Relaxed structures from a DFT study of a Si dangling bond (backed by three Si) near the interface of SiO2 on Si(001)

They can include metastable forms and reference structures, such as a clean host or a free molecule. Learned potentials proposed many of the starting structures, and made any amorphous part.

A reaction's end (FH7O87Si166), relaxed in r2SCAN:
261
Lattice="12.1738 0 0 0 12.1738 0 -0.3008 0.1299 29.8115" pbc="T T T"
O 0.963 8.311 0.016
O 5.963 6.079 0.107
Si 9.364 11.274 0.122
O 3.777 1.379 0.234
Si 2.458 8.941 0.403
Si 2.226 0.921 0.533
O 10.417 10.106 0.488
Si 4.475 5.552 0.637
Si 7.117 10.583 0.632
Si 5.26 1.915 0.693
Si 7.447 6.633 0.679
Si 11.719 7.684 0.655
Si 11.881 3.948 0.813
Si 9.516 3.294 0.908
O 9.89 0.319 1.035
Si 2.309 10.981 1.675
Si 3.512 7.34 1.83
Si 6.104 0.088 1.927
Si 7.193 8.604 1.938
Si 10.902 9.447 1.933
Si 1.109 2.44 1.956
Si 4.815 3.737 2.068
Si 8.397 4.986 2.052
Si 12.079 5.9 2.058
Si 9.657 1.412 2.236
Si 4.161 11.568 3.145
Si 5.315 8.02 3.247
Si 0.509 10.428 3.172
Si 2.915 3.147 3.319
Si 1.766 6.663 3.288
Si 9.029 9.106 3.336
Si 7.793 0.701 3.439
Si 6.627 4.294 3.418
Si 10.215 5.57 3.426
Si 11.572 1.807 3.465
Si 3.539 1.228 4.567
Si 1.12 8.569 4.562
Si 4.739 9.815 4.634
Si 10.862 3.693 4.718
Si 2.358 4.923 4.732
Si 5.979 6.189 4.65
Si 8.432 10.975 4.674
Si 12.123 12.125 4.728
Si 7.195 2.493 4.796
Si 9.632 7.367 4.783
Si 1.775 0.62 6.027
Si 5.323 1.842 6.028
Si 11.514 7.984 6.032
Si 2.924 9.171 5.988
Si 6.585 10.378 6.016
Si 9.051 3.079 6.094
Si 0.514 4.317 6.06
Si 4.193 5.537 6.05
Si 7.783 6.747 6.074
Si 10.255 11.569 6.05
Si 9.661 1.235 7.408
Si 1.136 2.464 7.378
Si 4.769 3.684 7.391
Si 8.418 4.913 7.424
Si 12.092 6.147 7.402
Si 3.557 7.363 7.388
Si 7.191 8.571 7.42
Si 10.871 9.769 7.427
Si 2.351 10.978 7.394
Si 5.978 12.203 7.386
Si 7.815 0.643 8.743
Si 2.949 3.086 8.749
Si 11.487 1.864 8.752
Si 6.591 4.279 8.768
Si 10.261 5.529 8.757
Si 1.745 6.735 8.758
Si 5.378 7.947 8.779
Si 9.034 9.153 8.779
Si 0.523 10.403 8.767
Si 4.166 11.582 8.759
Si -0.082 0.061 10.127
Si 3.555 1.254 10.102
Si 7.226 2.464 10.122
Si 10.89 3.699 10.114
Si 2.365 4.906 10.12
Si 5.978 6.1 10.142
Si 9.629 7.312 10.142
Si 1.115 8.557 10.102
Si 4.776 9.773 10.127
Si 8.427 11.003 10.11
Si 1.74 0.666 11.492
Si 5.386 1.85 11.455
Si 9.056 3.107 11.474
Si 0.56 4.282 11.48
Si 4.162 5.501 11.529
Si 7.808 6.684 11.516
Si 11.471 7.93 11.465
Si 2.94 9.143 11.453
Si 6.603 10.399 11.471
Si 10.252 11.63 11.464
Si 9.674 1.302 12.829
Si -0.04 6.106 12.819
Si 7.181 8.552 12.799
Si 10.825 9.77 12.776
Si 2.326 10.965 12.78
Si 5.991 12.226 12.836
Si 1.181 2.488 12.9
Si 4.802 3.643 12.857
Si 8.44 4.869 12.927
Si 3.525 7.353 12.864
Si 8.985 9.199 14.129
Si 0.494 10.324 14.099
Si 4.138 11.551 14.141
Si 7.825 0.749 14.169
Si 11.491 1.904 14.22
Si 10.351 5.513 14.196
Si 5.368 7.98 14.177
Si 3.048 3.013 14.293
Si 6.573 4.228 14.288
Si 1.731 6.699 14.259
Si 9.717 7.404 15.446
Si 8.367 11.068 15.446
Si -0.103 12.154 15.425
Si 5.972 6.165 15.502
Si 3.592 1.102 15.634
Si 10.921 3.713 15.647
Si 2.505 4.893 15.607
Si 1.046 8.547 15.572
Si 4.772 9.782 15.565
Si 7.148 2.394 15.755
Si 7.941 6.592 16.662
Si 10.278 11.443 16.733
Si 1.777 0.102 16.806
Si 2.828 9.351 16.835
Si 6.442 10.926 16.791
Si 8.886 3.554 16.897
Si 0.684 4.327 16.931
Si 11.246 8.466 16.901
Si 5.541 1.046 17.004
Si 4.302 5.572 17.029
O 8.289 5.065 17.144
O 10.729 9.962 17.272
O 2.321 10.823 17.335
O 0.401 5.789 17.593
H 4.792 4.347 17.73
H 10.033 0.158 17.9
O 7.846 7.624 17.923
O 1.265 0.774 18.197
O 1.051 3.364 18.201
O 3.062 8.422 18.181
O 6.892 10.162 18.189
O 9.227 3.101 18.436
O 11.343 7.846 18.41
Si 4.141 7.299 18.668
Si 11.716 6.344 18.842
Si 7.028 8.676 18.827
Si 1.599 2.098 19.041
O 10.379 5.463 18.987
O 5.534 8.08 18.971
Si 4.619 1.345 19.204
O 3.209 2.192 19.234
Si 9.678 4.146 19.601
O 4.339 12.021 19.808
O 3.725 6.713 20.15
O 5.635 2.137 20.191
O 0.434 6.32 20.169
O 7.83 8.804 20.22
O 0.806 1.969 20.446
O 10.777 3.407 20.489
O 8.418 4.64 20.455
H 2.152 10.997 20.595
O 6.088 5.728 20.81
O 10.603 0.862 21.129
O 8.015 1.465 21.072
H 2.43 7.945 21.107
O 8.731 11.132 21.119
Si 3.478 11.393 21.059
Si 11.553 2.184 21.168
Si 4.72 6.359 21.405
Si 6.565 2.025 21.509
Si 7.282 4.923 21.542
Si 8.136 9.687 21.541
Si 9.122 0.429 21.637
Si 0.562 6.916 21.661
O 4.234 10.113 21.698
O 1.735 8.018 21.77
O 6.74 3.511 22.125
O 11.343 7.613 22.071
O 3.354 0.364 22.202
O 5.075 7.708 22.209
O 4.024 5.24 22.336
O 6.747 9.819 22.344
O 9.222 9.015 22.51
O 5.877 1.065 22.628
O 0.817 5.631 22.615
Si 5.254 9.264 22.608
O 11.81 2.637 22.699
O 7.789 5.825 22.789
Si 4.353 1.132 23.208
O 3.92 2.683 23.184
O 9.992 4.564 23.184
Si 10.411 8.216 23.229
O 9.04 0.512 23.256
Si 3.909 4.231 23.597
Si 11.034 3.506 23.815
Si 8.977 5.63 23.874
O 9.755 7.022 24.116
Si 1.105 5.296 24.162
O 11.299 9.14 24.226
O 4.997 9.43 24.207
O 2.491 4.507 24.314
O 11.325 0.203 24.435
Si 9.877 0.9 24.57
O 4.272 0.435 24.675
O 10.145 2.494 24.716
O -0.064 4.307 24.72
O 5.086 4.505 24.678
O 1.137 6.678 24.981
O 1.729 11.958 24.952
O 4.824 7.045 25.12
O 8.441 5.063 25.275
Si 5.455 8.494 25.457
O 7.082 8.498 25.607
Si 0.251 12.136 25.586
Si 11.196 9.367 25.837
Si 3.117 12.247 25.753
O 9.107 0.457 25.896
Si 5.003 5.618 25.857
O 9.607 9.415 26.11
O -0.225 10.742 26.298
Si 1.146 7.372 26.44
O 0.343 1.313 26.521
H 10.394 3.065 26.515
O 2.285 8.521 26.462
O 11.891 8.125 26.63
Si 8.085 9.276 26.624
O 2.934 1.356 26.732
O 6.353 5.782 26.708
O 3.35 10.982 26.723
Si 7.808 5.061 26.76
O 3.752 5.242 26.789
O 7.479 10.77 26.79
O 4.839 8.943 26.894
O 7.395 3.575 27.223
Si 3.342 9.457 27.249
Si 8.291 12.114 27.176
O 10.239 3.582 27.312
Si 1.581 1.919 27.431
H 11.043 4.092 27.449
O 1.807 3.534 27.546
O 1.432 6.196 27.528
O 7.262 1.044 27.723
Si 2.513 4.994 27.787
O 8.736 5.928 27.767
O 8.167 8.518 28.049
Si 7.226 2.51 28.406
O 9.321 11.755 28.37
Si 8.724 7.185 28.805
O 3.005 9.358 28.833
O 1.254 1.231 28.866
F -0.093 4.47 29.138
O 5.801 2.571 29.194
H 6.036 10.499 29.195
O 3.147 5.149 29.275
O 10.254 7.441 29.349
O 8.427 2.758 29.444

A reaction's end (FH7O87Si166), relaxed in r2SCAN:
261
Lattice="12.1738 0 0 0 12.1738 0 -0.3008 0.1299 29.8115" pbc="T T T"
O 0.958 8.316 0.012
O 5.968 6.08 0.107
Si 9.365 11.273 0.111
O 3.743 1.377 0.226
Si 2.454 8.944 0.401
Si 2.197 0.91 0.528
O 10.441 10.147 0.527
Si 5.236 1.919 0.633
Si 4.476 5.558 0.633
Si 7.119 10.58 0.622
Si 7.451 6.633 0.682
Si 11.719 7.681 0.654
Si 11.835 3.953 0.754
O 9.85 0.392 0.942
Si 9.471 3.342 0.95
Si 2.301 10.978 1.678
Si 3.512 7.345 1.826
Si 6.099 0.102 1.89
Si 1.084 2.458 1.915
Si 7.197 8.607 1.933
Si 4.821 3.733 2.042
Si 12.082 5.888 2.039
Si 10.909 9.441 1.95
Si 8.395 5.029 2.105
Si 9.646 1.422 2.208
Si 4.164 11.575 3.128
Si 5.317 8.023 3.241
Si 0.514 10.421 3.184
Si 2.907 3.147 3.285
Si 1.763 6.66 3.277
Si 9.03 9.105 3.34
Si 7.787 0.701 3.413
Si 11.566 1.806 3.438
Si 6.613 4.297 3.422
Si 10.234 5.589 3.441
Si 3.533 1.234 4.548
Si 1.123 8.563 4.565
Si 4.742 9.822 4.623
Si 10.862 3.69 4.708
Si 2.358 4.918 4.716
Si 5.969 6.193 4.651
Si 8.427 10.981 4.664
Si 12.121 12.134 4.719
Si 7.194 2.489 4.784
Si 9.639 7.378 4.796
Si 1.774 0.626 6.017
Si 5.319 1.845 6.015
Si 0.515 4.315 6.049
Si 4.184 5.539 6.047
Si 11.518 7.993 6.041
Si 2.928 9.174 5.983
Si 6.583 10.383 6.01
Si 10.251 11.577 6.041
Si 9.048 3.081 6.085
Si 7.781 6.748 6.071
Si 5.973 0.034 7.379
Si 9.658 1.24 7.403
Si 1.137 2.467 7.373
Si 4.768 3.686 7.383
Si 8.416 4.914 7.419
Si 12.093 6.146 7.397
Si 3.555 7.367 7.386
Si 7.189 8.575 7.415
Si 10.87 9.782 7.426
Si 2.349 10.984 7.386
Si 7.811 0.648 8.737
Si 11.486 1.869 8.747
Si 2.949 3.09 8.745
Si 6.589 4.282 8.764
Si 10.26 5.532 8.752
Si 1.742 6.739 8.756
Si 5.376 7.951 8.775
Si 9.031 9.159 8.774
Si 0.523 10.413 8.765
Si 4.163 11.587 8.754
Si -0.083 0.068 10.126
Si 3.554 1.259 10.1
Si 7.224 2.469 10.119
Si 10.889 3.704 10.111
Si 2.365 4.911 10.118
Si 5.977 6.104 10.138
Si 9.628 7.317 10.137
Si 1.112 8.563 10.098
Si 4.773 9.778 10.124
Si 8.423 11.009 10.107
Si 1.738 0.673 11.49
Si 5.384 1.855 11.454
Si 9.054 3.113 11.472
Si 0.559 4.288 11.478
Si 4.162 5.505 11.528
Si 7.807 6.689 11.512
Si 11.469 7.937 11.463
Si 2.937 9.148 11.45
Si 6.6 10.406 11.47
Si 10.249 11.636 11.461
Si 5.987 0.059 12.837
Si 9.672 1.308 12.828
Si -0.041 6.113 12.817
Si 7.179 8.558 12.796
Si 10.823 9.777 12.775
Si 2.324 10.972 12.777
Si 1.179 2.495 12.899
Si 4.802 3.648 12.857
Si 8.439 4.875 12.924
Si 3.524 7.358 12.862
Si 8.982 9.205 14.128
Si 0.491 10.333 14.098
Si 4.133 11.559 14.141
Si 7.823 0.757 14.169
Si 11.489 1.911 14.219
Si 10.349 5.521 14.195
Si 5.366 7.986 14.177
Si 3.046 3.02 14.293
Si 6.574 4.235 14.289
Si 1.729 6.706 14.259
Si 9.715 7.41 15.448
Si 8.364 11.074 15.444
Si -0.106 12.162 15.427
Si 5.973 6.173 15.503
Si 3.585 1.109 15.636
Si 10.92 3.72 15.646
Si 2.503 4.899 15.608
Si 1.045 8.555 15.57
Si 4.767 9.79 15.564
Si 7.15 2.402 15.759
Si 7.94 6.6 16.667
Si 10.273 11.449 16.732
Si 1.769 0.111 16.816
Si 2.824 9.361 16.837
Si 6.438 10.935 16.787
Si 8.89 3.564 16.904
Si 0.682 4.332 16.932
Si 11.246 8.474 16.9
Si 5.537 1.055 17.002
Si 4.301 5.58 17.029
O 8.291 5.074 17.152
O 10.725 9.969 17.271
O 2.316 10.831 17.34
O 0.401 5.796 17.591
H 4.791 4.356 17.732
H 10.026 0.164 17.899
O 7.844 7.634 17.927
O 1.255 0.78 18.21
O 1.042 3.369 18.206
O 3.061 8.43 18.182
O 6.887 10.172 18.186
O 9.242 3.113 18.443
O 11.349 7.856 18.41
Si 4.141 7.307 18.668
Si 11.723 6.355 18.843
Si 7.025 8.688 18.828
O 10.386 5.476 18.997
O 5.532 8.089 18.974
Si 1.589 2.107 19.052
Si 4.612 1.352 19.2
O 3.201 2.196 19.237
Si 9.685 4.159 19.609
O 4.338 12.025 19.802
O 3.725 6.716 20.148
O 5.626 2.148 20.186
O 0.448 6.331 20.165
O 7.826 8.827 20.221
O 0.804 1.991 20.464
O 10.779 3.429 20.513
O 8.42 4.652 20.456
H 2.151 10.996 20.585
O 6.088 5.731 20.809
O 8.008 1.467 21.046
O 10.602 0.875 21.116
H 2.427 7.958 21.116
Si 3.477 11.393 21.05
Si 11.549 2.199 21.188
O 8.735 11.143 21.154
Si 4.718 6.36 21.402
Si 6.564 2.029 21.497
Si 7.281 4.926 21.542
Si 9.123 0.453 21.638
Si 8.132 9.696 21.551
Si 0.562 6.918 21.662
O 4.232 10.111 21.69
O 1.739 8.015 21.787
O 6.741 3.511 22.121
O 11.339 7.617 22.058
O 3.353 0.361 22.195
O 5.073 7.707 22.209
O 4.025 5.239 22.333
O 6.74 9.823 22.352
O 9.21 9.004 22.513
O 5.879 1.063 22.614
O 0.802 5.633 22.618
Si 5.248 9.265 22.607
O 11.78 2.626 22.733
O 7.784 5.826 22.793
Si 4.358 1.128 23.197
O 3.922 2.678 23.177
O 9.969 4.536 23.219
Si 10.408 8.212 23.222
O 9.044 0.593 23.252
Si 3.903 4.226 23.591
Si 11.022 3.496 23.866
Si 8.969 5.629 23.879
O 9.764 7.013 24.111
Si 1.099 5.296 24.163
O 11.297 9.137 24.217
O 4.982 9.425 24.206
O 2.482 4.497 24.3
O 11.315 0.206 24.431
Si 9.873 0.921 24.588
O 4.282 0.426 24.663
O -0.067 4.318 24.737
O 5.074 4.497 24.682
O 10.161 2.502 24.81
O 1.738 11.952 24.925
O 1.146 6.677 24.983
O 4.833 7.035 25.121
O 8.422 5.091 25.291
Si 5.449 8.492 25.454
O 7.076 8.495 25.595
Si 0.26 12.124 25.557
Si 3.124 12.237 25.736
Si 11.192 9.364 25.827
O 9.074 0.403 25.869
Si 4.974 5.608 25.86
O 9.602 9.419 26.1
O -0.218 10.738 26.28
Si 1.135 7.364 26.446
O 0.369 1.298 26.501
O 2.277 8.511 26.474
O 11.881 8.122 26.624
Si 8.083 9.261 26.619
O 2.949 1.344 26.72
O 3.345 10.971 26.707
Si 7.768 5.053 26.762
O 3.712 5.241 26.774
O 6.307 5.74 26.752
O 7.468 10.748 26.821
O 4.834 8.934 26.892
H 10.716 2.624 27.188
O 7.467 3.528 27.184
Si 3.337 9.45 27.248
Si 8.303 12.09 27.184
Si 1.601 1.902 27.428
O 1.41 6.189 27.537
O 1.815 3.513 27.573
O 7.309 1.021 27.791
Si 2.491 4.99 27.795
O 8.742 5.852 27.787
O 10.357 2.299 28.021
O 8.17 8.455 28.015
H 10.803 1.456 28.148
O 9.358 11.683 28.345
Si 7.191 2.512 28.403
O 1.241 1.185 28.845
Si 8.733 7.144 28.801
O 3.004 9.367 28.833
O 5.7 2.546 29.073
F -0.192 4.479 29.074
H 6.047 10.478 29.184
O 3.146 5.16 29.271
O 10.254 7.436 29.344
O 8.217 2.902 29.564

A reaction's end (FH7O87Si166), relaxed in r2SCAN:
261
Lattice="12.1738 0 0 0 12.1738 0 -0.3008 0.1299 29.8115" pbc="T T T"
O 0.951 8.324 0.006
O 5.961 6.066 0.111
Si 9.346 11.263 0.113
O 3.818 1.393 0.232
Si 2.453 8.943 0.391
Si 2.258 0.944 0.524
O 10.399 10.097 0.48
Si 4.47 5.541 0.642
Si 11.716 7.682 0.647
Si 7.102 10.575 0.631
Si 5.292 1.925 0.723
Si 7.434 6.616 0.698
Si 11.897 3.903 0.772
Si 9.542 3.289 0.925
O 9.861 0.315 1.021
Si 2.313 10.988 1.659
Si 3.504 7.337 1.821
Si 6.105 0.078 1.941
Si 7.189 8.6 1.941
Si 10.894 9.442 1.926
Si 1.108 2.425 1.971
Si 12.092 5.875 2.009
Si 4.81 3.739 2.088
Si 8.392 4.966 2.056
Si 9.641 1.394 2.237
Si 4.156 11.562 3.147
Si 5.308 8.01 3.244
Si 0.51 10.424 3.158
Si 2.909 3.138 3.33
Si 1.755 6.653 3.272
Si 9.03 9.097 3.337
Si 6.624 4.291 3.432
Si 10.233 5.558 3.4
Si 7.791 0.684 3.453
Si 11.566 1.781 3.463
Si 1.117 8.561 4.549
Si 3.537 1.22 4.572
Si 4.737 9.807 4.632
Si 10.864 3.681 4.705
Si 2.352 4.922 4.729
Si 5.976 6.187 4.656
Si 8.431 10.959 4.684
Si 12.116 12.107 4.729
Si 7.194 2.483 4.801
Si 9.638 7.349 4.77
Si 1.769 0.61 6.026
Si 5.321 1.834 6.032
Si 11.513 7.976 6.024
Si 2.919 9.162 5.982
Si 6.58 10.368 6.019
Si 9.054 3.074 6.09
Si 0.51 4.309 6.055
Si 4.186 5.533 6.05
Si 7.788 6.741 6.07
Si 10.253 11.555 6.056
Si 9.661 1.229 7.406
Si 1.132 2.457 7.375
Si 4.765 3.679 7.39
Si 8.417 4.906 7.422
Si 12.089 6.14 7.397
Si 3.553 7.358 7.388
Si 7.192 8.562 7.421
Si 10.869 9.756 7.429
Si 2.348 10.97 7.391
Si 5.976 12.195 7.388
Si 7.814 0.638 8.742
Si 2.945 3.08 8.748
Si 11.485 1.859 8.751
Si 6.588 4.274 8.766
Si 10.259 5.525 8.756
Si 1.74 6.729 8.756
Si 5.375 7.94 8.777
Si 9.032 9.146 8.781
Si 0.521 10.395 8.767
Si 4.162 11.575 8.758
Si -0.084 0.055 10.126
Si 3.552 1.248 10.1
Si 7.223 2.459 10.121
Si 10.887 3.695 10.112
Si 2.361 4.901 10.119
Si 5.975 6.095 10.141
Si 9.626 7.306 10.144
Si 1.113 8.55 10.103
Si 4.774 9.767 10.127
Si 8.426 10.999 10.11
Si 1.737 0.661 11.491
Si 5.383 1.846 11.454
Si 9.053 3.104 11.473
Si 0.557 4.278 11.48
Si 4.158 5.496 11.528
Si 7.804 6.68 11.516
Si 11.468 7.927 11.467
Si 2.938 9.138 11.452
Si 6.601 10.396 11.47
Si 10.251 11.627 11.465
Si 9.673 1.3 12.829
Si -0.043 6.103 12.819
Si 7.179 8.549 12.798
Si 10.823 9.767 12.778
Si 2.324 10.961 12.779
Si 5.987 12.223 12.835
Si 1.177 2.485 12.9
Si 4.798 3.639 12.856
Si 8.436 4.866 12.925
Si 3.523 7.349 12.864
Si 8.982 9.197 14.13
Si 0.492 10.324 14.1
Si 4.135 11.549 14.141
Si 7.822 0.747 14.166
Si 11.489 1.905 14.222
Si 10.347 5.513 14.195
Si 5.365 7.979 14.177
Si 3.044 3.01 14.294
Si 6.57 4.226 14.286
Si 1.728 6.697 14.26
Si 9.714 7.402 15.447
Si 8.364 11.067 15.445
Si -0.105 12.154 15.428
Si 5.97 6.164 15.501
Si 3.588 1.1 15.634
Si 10.919 3.717 15.648
Si 2.502 4.891 15.609
Si 1.044 8.545 15.571
Si 4.769 9.781 15.566
Si 7.146 2.393 15.752
Si 7.937 6.59 16.663
Si 10.274 11.442 16.732
Si 1.774 0.102 16.813
Si 2.824 9.349 16.836
Si 6.439 10.927 16.791
Si 8.883 3.553 16.895
Si 0.681 4.33 16.936
Si 11.243 8.465 16.9
Si 5.539 1.05 17.001
Si 4.301 5.571 17.029
O 8.282 5.062 17.144
O 10.724 9.961 17.269
O 2.317 10.82 17.336
O 0.414 5.792 17.607
H 4.792 4.347 17.73
H 10.027 0.156 17.9
O 7.842 7.622 17.923
O 1.267 0.771 18.207
O 1.037 3.358 18.201
O 3.058 8.419 18.181
O 6.891 10.162 18.188
O 9.226 3.099 18.433
O 11.343 7.848 18.41
Si 4.14 7.299 18.669
Si 11.715 6.347 18.847
Si 7.026 8.677 18.827
Si 1.591 2.1 19.048
O 10.378 5.463 18.972
O 5.53 8.083 18.971
Si 4.614 1.359 19.198
O 3.203 2.205 19.232
Si 9.681 4.147 19.593
O 4.332 12.033 19.794
O 5.629 2.149 20.187
O 0.413 6.327 20.186
O 3.727 6.71 20.151
O 7.83 8.807 20.219
O 0.802 1.975 20.455
O 10.782 3.416 20.484
O 8.424 4.643 20.45
H 2.14 11.019 20.587
O 6.104 5.752 20.801
Si 3.468 11.414 21.046
O 10.593 0.861 21.094
O 8.011 1.476 21.064
H 2.424 7.952 21.102
O 8.723 11.143 21.111
Si 11.541 2.183 21.167
Si 4.733 6.372 21.401
Si 6.563 2.036 21.502
Si 7.287 4.933 21.533
Si 8.135 9.698 21.535
Si 9.119 0.439 21.629
Si 0.557 6.928 21.676
O 4.226 10.135 21.685
O 1.726 8.038 21.76
O 6.736 3.524 22.118
O 11.343 7.624 22.102
O 3.351 0.393 22.182
O 5.072 7.731 22.195
O 4.067 5.244 22.343
O 6.742 9.836 22.332
O 9.219 9.031 22.51
O 5.876 1.075 22.622
O 0.834 5.651 22.63
Si 5.248 9.288 22.592
O 11.757 2.61 22.707
O 7.799 5.833 22.781
O 9.048 0.532 23.246
Si 4.353 1.139 23.203
O 3.933 2.693 23.208
O 10.012 4.59 23.228
Si 10.402 8.238 23.246
Si 3.931 4.244 23.608
Si 11.025 3.49 23.849
Si 8.978 5.653 23.875
O 9.731 7.053 24.137
Si 1.109 5.288 24.173
O 11.279 9.166 24.248
O 4.992 9.465 24.191
O 2.525 4.553 24.321
O 11.312 0.232 24.451
Si 9.862 0.929 24.577
O 4.267 0.414 24.655
O 10.1 2.517 24.746
O -0.008 4.241 24.697
O 5.093 4.517 24.713
O 1.714 11.964 24.941
O 1.088 6.65 25.026
O 4.852 7.07 25.057
O 8.396 5.108 25.279
Si 5.452 8.522 25.431
O 7.079 8.524 25.592
Si 0.244 12.162 25.592
Si 3.11 12.233 25.735
Si 4.965 5.67 25.846
O 9.072 0.436 25.877
Si 11.188 9.396 25.859
O 9.596 9.442 26.143
O -0.235 10.772 26.313
O 0.358 1.332 26.528
Si 1.109 7.363 26.473
O 2.267 8.5 26.457
Si 8.067 9.296 26.625
O 2.952 1.333 26.722
Si 7.72 5.104 26.733
O 11.874 8.156 26.66
O 3.338 10.958 26.694
O 3.713 5.367 26.783
O 6.294 5.832 26.751
O 7.444 10.78 26.815
F 11.018 5.294 26.938
O 4.826 8.927 26.874
O 7.421 3.607 27.222
H 10.173 5.634 27.237
Si 3.326 9.439 27.232
Si 8.279 12.119 27.173
Si 1.61 1.94 27.413
O 1.904 3.542 27.455
O 1.415 6.223 27.598
O 7.28 1.076 27.73
O 8.742 5.933 27.734
Si 2.505 5.017 27.793
O 8.126 8.505 28.039
H 11.661 4.62 28.334
Si 7.282 2.535 28.419
O 9.311 11.75 28.363
Si 8.695 7.205 28.825
O 3.001 9.351 28.82
O 1.299 1.266 28.859
O -0.06 4.133 29.045
H 6.007 10.491 29.203
O 5.898 2.609 29.268
O 8.569 2.819 29.347
O 3.168 5.119 29.273
O 10.24 7.427 29.33
